- bare Ta(110), surface Ta atom (bonded to 10 Ta, and to 2 F of the adsorbate; level with the adsorbate-free surface's top heavy atom) beside reacted ClF3 (split into Cl (on Ta) and 3 × F (on Ta)), coverage 0.81 per nm²: r²SCAN ΔSCF on r²SCAN+rVV10 geometries (remark: its lab check passed, but had no case like this; other products may be lower) Ta 4f7/2 core-level binding energy (CLBE, Fermi-level reference, aligned to one measured peak) 22.43 eV, Ta 4f7/2 CLS relative to the substrate component 0.86 eV, Ta 4f7/2 CLS in the initial-state approximation, relative to the substrate peak 0.98 eV, Ta 4f7/2 core-level shift from the substrate line (final-state part only) -0.12 eV